Calculated properties

1. La2GaAs [Cmcm]: r2SCAN+rVV10 (remark: metallic, and in good metals electrons carry most of the heat) B/G 1.87, speed of sound (longitudinal) 4.16 km/s, speed of sound (transverse waves) 2.32 km/s, Debye-averaged speed of sound 2.59 km/s, Debye temperature θ_D 250 K, κ_ph,min 0.52 W/m·K
2. CsLiCeO₃ [Cmcm]: r2SCAN volume 18 Å³/atom
3. Pa₂ZnAl₃ [P6₃/mmc]: r2SCAN total magnetic moment per atom 0.2 μ_B/atom
4. CuInSn [C2/m]: r2SCAN CIE 1976 lightness 92, CIELAB red-green coordinate a* 0.00, color parameter b* 2, CIELAB chroma C* 2
5. CaNiRhSi₂ [I4̄m2]: r2SCAN G 64.5 GPa, Young's modulus E 164 GPa, Poisson's ratio 0.27, volumetric mass density 5.40 g/cm^3, hydrostatic bulk modulus 121 GPa, universal anisotropy index A^U 0.26
6. C10H11NO8Zn [P21]: r2SCAN+rVV10 main component V_zz of the EFG tensor at N -7.86 ×10²¹ V/m², quadrupole asymmetry parameter for nitrogen 0.36, absolute value of eQV_zz/h at the nitrogen nucleus 3.88 MHz, position of the highest-frequency peak in the nitrogen NQR spectrum 3.26 MHz, main component V_zz of the EFG tensor at Zn 4.17 ×10²¹ V/m², quadrupole asymmetry parameter for zinc 0.57
7. C₂₉H₂₈O₄ [I4̄]: r2SCAN+rVV10 nearest-neighbour bond length d(C–H) 1.08 Å, nearest-neighbour bond length d(C–O) 1.36 Å, C–C nearest-neighbor distance 1.39 Å
8. TaCo₂B [P2₁/c]: r2SCAN C11 534 GPa, C12 126 GPa, C13 165 GPa, C22 458 GPa, C23 179 GPa, C33 469 GPa
9. Sr2CoPdO6 [P-1]: r2SCAN+U K_0 119 GPa
10. CoNi₅Pd₂ [Immm]: r2SCAN plasma energy 5.47 eV, square root of the mean-square Fermi velocity 4.09 ×10⁵ m/s, ρ·λ 8.57 ×10⁻¹⁶ Ω m², lowest Drude plasma frequency 4.69 eV, plasma frequency along the direction where it is highest 6.23 eV, best-axis ρλ 6.11 ×10⁻¹⁶ Ω m²
11. CaCu6O8 [Fm-3m]: r2SCAN magnetisation μ_0M 0.12 T, spin polarization ratio at the Fermi level 42 %
12. Y₃Mg₃PtSi₂ [P6̄2m]: r2SCAN avg. Bader vol. (Y) 16.9 Å3, avg. Bader vol. (Mg) 6.9 Å3, avg. Bader vol. (Pt) 47.1 Å3, avg. Bader vol. (Si) 37.0 Å3